| crystal | symmetry | method | formation energy per atom [eV per atom] |
|---|---|---|---|
| monoclinic NiFeO₄H₂ | Cc | r2SCAN+U | -1.23 |
| ZrTi5C6 | C2/m | r²SCAN | -0.94 |